Computed values

Crystal  Symmetry  Case  Method  Remark  Result  observed
Zn2Fr2Te3  P-1  -  SOGGA  -  calculated largest energy gap near the Fermi level 0.521 eV; calculated energy of the lowest unoccupied state relative to the highest occupied state 0.521 eV  -
(001) GaIrY surface  Pnma  11.5 Å thin film  HSE06 hybrid DFT  -  N(E) within ~0.2 eV of EF 0.524 states/eV per atom  -
Sr4Zn2AlSi5  P-6m2  -  r2SCAN meta-GGA  -  cell length a 4.214 Å; unit cell dimension c 18.68 Å  -
La2Cu2Ga  P4/mbm  -  SevenNet-l3i5 (machine-learned potential)  without LO-TO splitting  top zone-centre optical mode 176 1/cm  -
(100) rutile-type silica surface  -  4.2 Å thin film  BKS (force field)  -  surface energy σ 2.90 J m-2  SiO2 (amorphous): mean surface energy 0.26 J/m² (siloxane (Si-O-Si) surface)
(100) Ni7Ge2Si surface  I4/mmm  5.4 Å thin film  HISS  -  calculated band gap Eg 0.00 eV  -
SnNiSrGe2  I4mm  neutral Sn-on-Ge antisite defect, 25-atom supercell  r2SCAN meta-GGA  -  N(E) within ~0.4 eV of EF 0.346 states/eV per atom  -
Ti2ZrN4  Cmcm  C on the N site (next to 2 Ti and 2 Zr), 1 in every 24 substituted  HSE06 hybrid DFT  -  N(E) within ~0.4 eV of EF 0.109 states/eV per atom  -
(10-10) Ga2RuSc6 surface  P-62m  13.2 Å thin film  DFT (PBEsol)  -  calculated band gap Eg 0.00 eV  -
(110) Nb2Ti surface  I4/mmm  11.5 Å thin film  r2SCAN+SOC  -  vacuum work function 4.58 eV  -
TlCo2Se2  I4/mmm  -  BEEF-vdW  -  N(E) within ~0.2 eV of EF 0.719 states/eV per atom; spin polarisation near the Fermi level 20.37 %; maximum spin magnetic moment on a single atom 0.776 μ_B  ordered moment 0.46 μB (for Co, incommensurate helical structure, moments in ab-plane, neutron diffraction)
SnMgSb  P1  neutral Sn vacancy (site 2 of 2), 24-atom supercell  HSE06 hybrid DFT  -  calculated largest energy gap near the Fermi level 0.266 eV; calculated energy of the lowest unoccupied state relative to the highest occupied state 0.266 eV  -
(100) alpha-cristobalite germanium dioxide surface  -  12.5 Å thin film  HSE06 hybrid DFT  -  ionization energy 9.29 eV  -
V3SiC  Cmcm  -  HISS  -  N(E) within ~0.2 eV of EF 0.453 states/eV per atom  -
IrRh2Co4  C2/m  Ag substituting for Rh, 1 in 10  HSE12s  -  N(E) within ~0.4 eV of EF 0.325 states/eV per atom; spin polarisation near the Fermi level -22.93 %; total magnetization of the cell 53.96 μ_B; maximum spin magnetic moment on a single atom 2.513 μ_B  -
Li3Hg2In3Se8  P-4  -  r2SCAN meta-GGA  -  C44 22.05 GPa; Poisson's ratio νH in the Hill approximation 0.330; longitudinal sound speed in the polycrystalline material 3.247 km s⁻¹; S-wave velocity of the polycrystalline material 1.637 km s⁻¹; Debye temperature (elastic) 182.0 K  -
(11-20) Al4AgCo2Ir surface  R-3m  8.4 Å thin film  HSE06 hybrid DFT  doubtful: it includes the strain energy of another functional's geometry  surface energy σ 1.51 J m-2  -
NaRbTeBr6  P312  -  PET-OMat-S (machine-learned potential)  without LO-TO splitting  top zone-centre optical mode 191 1/cm  -
Mg3S2Se  Immm  -  r2SCAN+SOC  -  calculated band gap Eg 2.93 eV  -
Ag3Br2Cl2  P-1  (110) surface, 9.2 Å film  r2SCAN meta-GGA  -  nearest-neighbor distance averaged over all atoms 2.570 Å; z_max − z_min of the slab's atomic positions 9.204 Å; shortest interatomic distance 2.507 Å  -
NiCoPt5Fe3  Pm  -  BEEF-vdW  -  net magnetization 1.37 μB/atom  -
Nb5Se4  I4/m  -  GFN1-xTB (tight binding)  -  N(E) within ~0.4 eV of EF 1.439 states/eV per atom  -
PtPd9Zn2  P4/mmm  -  HSEsol  -  N(E) within ~0.4 eV of EF 0.774 states/eV per atom  -
(100) Ga4Ca surface  I4/mmm  10.8 Å thin film  r2SCAN meta-GGA  -  vacuum work function 3.97 eV  -
(110) ZnPt4Fe surface  P4/mmm  5.8 Å thin film  HSE06 hybrid DFT  -  net magnetization 0.74 μB/atom  -
(100) Zn2Hg2CdSe5 surface  I-4m2  8.3 Å thin film  r2SCAN meta-GGA  -  E_vac − E_CBM 4.39 eV  -
AlInSe3  R3m  free-standing 2D crystal, 2-layer stack  LDA+SOC  doubtful  vacuum work function 6.28 eV  -
(001) CuMg2As2O8 surface  P-1  18.6 Å thin film  DFT (PBEsol)  -  maximum spin magnetic moment on a single atom 0.624 μ_B  -
AlLa  Cmcm  -  HSE12s  -  N(E) within ~0.4 eV of EF 0.528 states/eV per atom  -
Al2Cu9Sr3  C2/m  Ni on the Cu site (4-fold site), 1 in every 18 substituted  r2SCAN+rVV10  -  substitutional energy -0.06 eV  -
InCuAgPd2  R3m  -  PET-OMAD-S (machine-learned potential)  without LO-TO splitting  top zone-centre optical mode 212 1/cm  -
WC-type ZrSe  P-6m2  neutral O interstitial, 54-atom cell, Se-rich  BEEF-vdW  doubtful: it includes the strain energy of another functional's geometry  formation energy -3.66 eV  -